Simulation summary

Zr2HfN3 (space group P2_1/m, No. 11) by DFT-PBEsol (remark: doubtful: it includes the strain energy of another functional's geometry) => energy difference ΔE with respect to the P2/m ordered configuration -3.990 meV per atom